{"formula": "HgGeCl6", "sg": "R-3", "xc": "PBEsol", "lowest optical phonon at the zone centre (negative if imaginary) [cm⁻¹]": 41.65, "mean electronic relative permittivity": 5.238, "long-wavelength refractive index (mean over directions)": 2.289}